Simulation summary

| compound | functional | remark | log₁₀ of the desorption rate coefficient in s⁻¹ at 200 °C | log₁₀ of the desorption rate coefficient in s⁻¹ at 300 °C | log₁₀ of the desorption rate coefficient in s⁻¹ at 400 °C |
|---|---|---|---|---|---|
| cyclo[CH2CH2CH2CH2CH2CH2] adsorbed on Mo(110) | detailed balance with unit sticking on r2SCAN+rVV10//rev-vdW-DF2 | the same calculation in rev-vdW-DF2 missed its lab check on binding energies | 7.3 | 8.6 | 9.5 |